Task: estimate the r2SCAN+rVV10 result for Cs3Tl2MgBr9 in P-3m1.
Answer: Tl 6s projected DOS at the Fermi level (states/eV per Tl atom) 0.11, Tl 6p projected DOS at the Fermi level (states/eV per Tl atom) 0.012 and Br 4p projected DOS at the Fermi level (states/eV per Br atom) 0.033

Q: What does r2SCAN+rVV10 give for CsRbZnBr4 in P21/m?
A: The atomic volume is 35.1 Å^3/atom.